When HgZnSSe (space group R3m) is calculated with r²SCAN (remark: without LO-TO splitting), the maximum zone-center phonon frequency (no LO-TO splitting) is 271 1/cm.
When AuZn2Ga intermetallic (space group #123) is calculated with AM05, the electronic density of states near the Fermi level (within about 0.2 eV) is 0.279 states/eV per atom and the mean Fermi velocity ⟨v_F⟩ is 9.912 10⁵ m/s.
When HfVO4 (space group C2/m) is calculated with vdW-DF-cx, the magnetic moment per atom is 0.2 Bohr magnetons per atom.
We ran EAM (force field) on Mg2ZrAu intermetallic (space group #139) (remark: doubtful: it relaxed to a cell whose proportions differ from the given one's by over 8%) and found that its min. optical phonon freq. at Γ (imag. as negative) is 58.05 1/cm.